{"formula": "hexagonal vanadium diboride", "xc": "PBEsol", "phonon resistivity ρph perpendicular to c at room temperature [uOhm cm]": 8.194, "phonon contribution to the c-axis resistivity at room temperature [uOhm cm]": 6.163, "e-ph coupling constant": 0.299, "electron MFP at room temperature [nm]": 10.10, "experimental value": "resistivity 23 μΩ cm (AlB2 type), resistivity 13 μΩ cm"}